When Zn6InGa8 (R-3) is calculated with PET-MAD-S 1.6 (machine-learned potential), the C11 is 53.86 GPa, the C12 is 76.70 GPa, the C13 is 43.39 GPa, the C33 is 109.9 GPa and the C44 is 21.37 GPa.
We ran PET-OMat-S (machine-learned potential) on LaPt2SnP (P4/nmm) and found that its C11 is 147.8 GPa, its C12 is 100.1 GPa, its C13 is 96.21 GPa, its C33 is 176.1 GPa and its C44 is -62.79 GPa.